Calculated properties

## TiFeO₃ [P1]
r2SCAN+U+rVV10 results
enthalpy of formation: -2.58 eV per atom
observed: TiFeO3 (R-3): formation enthalpy = -1246.4 kJ/mol (298 K)

## Os₂MgSi₂ [I4/mmm]
PBE results
enthalpy of formation: -0.28 eV per atom

## Ir₂Co₃Mn₃Zr₂ [I-4]
r²SCAN results
enthalpy of formation: -0.45 eV per atom

## ZrFe₄N₅ [I-4m2]
r²SCAN results
enthalpy of formation: -0.42 eV per atom

## Li2VO2(AsO4) [Pna21]
r2SCAN+U results
enthalpy of formation: -2.10 eV per atom

## Ge₃B₄O₁₂ [R3]
PBE results
enthalpy of formation: -1.99 eV per atom

## cubic CsSnI3 [Pm-3m]
r²SCAN results
enthalpy of formation: -1.05 eV per atom

## MoBeO₄ [P6₄22]
r²SCAN results
enthalpy of formation: -2.36 eV per atom

## Ta₈GeTe₂ [I4/mmm]
PBE results
enthalpy of formation: -0.18 eV per atom

## Au₄Ag₂S₃ [Pnn2]
r2SCAN+rVV10 results
enthalpy of formation: -0.08 eV per atom

## Eu₂NaO₃ [Immm]
r²SCAN results
enthalpy of formation: -2.83 eV per atom

## BeAuF5 [C2/c]
r2SCAN+rVV10 results
enthalpy of formation: -2.05 eV per atom

## HfO₂ [P-3m1]
vdW-DF3-opt2 results
enthalpy of formation: -3.43 eV per atom
observed: HfO2 (phase not stated): formation enthalpy = -271.5 kcal/mol (298 K)

## Mg19Al6O28 [R-3m]
r2SCANh results
enthalpy of formation: -3.06 eV per atom

## Gd₂NaF₇ [Immm]
PBE results
enthalpy of formation: -3.74 eV per atom

## PtCs₂Xe [Fm-3m]
r2SCAN+rVV10 results
enthalpy of formation: -0.02 eV per atom

## TaCaO₂N [Pmc2₁]
PBE results
enthalpy of formation: -2.39 eV per atom

## CrScH₄ [P4/mmm]
r²SCAN results
enthalpy of formation: -0.36 eV per atom

## TaTiB₆ [Cm]
r²SCAN results
enthalpy of formation: -0.62 eV per atom

## CeRu5Al4 [R-3m]
r²SCAN results
enthalpy of formation: -0.63 eV per atom

## Fe₂MnF₆ [P4₂/mnm]
r2SCAN+U results
enthalpy of formation: -2.67 eV per atom

## Al₉Y₃Li₂ [Immm]
PBE results
enthalpy of formation: -0.37 eV per atom

## Eu3Ta2O3N4 [I4/mmm]
PBE results
enthalpy of formation: -1.88 eV per atom

## Ce₂LaI₂Br₅ [I4/mmm]
r2SCAN+U results
enthalpy of formation: -2.01 eV per atom